When LiCuSb2Te4(0001) (R3m, No. 160) is calculated with r2SCAN (remark: may be polar), the E_surf is 0.24 J m-2.